Simulation summary

compound	space group	theory	ΔH_f [eV/atom]	experiment
Tl₂GeSe₃	P1̄, No. 2	r2SCAN+rVV10	-0.43	-
PbSb2O6-type MnSb₂O₆	-	r2SCAN+U	-1.76	-
Ga₂AlN₃	Cmc2₁, No. 36	r2SCANh	-1.00	-
ordered Sr₀.₇₅Ca₀.₂₅HfO₃	Pm, No. 6	r²SCAN	-3.65	-
Mn₈Rh	I4/mmm, No. 139	r²SCAN	-0.12	-
TbScO₃	Pnma, No. 62	r²SCAN	-3.87	-
Bi₂Ga₄O₉	P2₁2₁2, No. 18	r²SCAN	-1.84	-
8H-SiC	-	r2SCAN+rVV10	-0.32	SiC (3C, F-43m): formation enthalpy -66.9 kJ/mol (300 K)
Nb₃Se₂	I4/mmm, No. 139	optB86b-vdW	-0.62	-
GdCuW₂O₈	P1̄, No. 2	r2SCAN+U	-2.38	-
dolomite-type BaSn(BO₃)₂	-	HSE06	-2.48	-
Y4ThN5	C2/m	r²SCAN	-1.92	-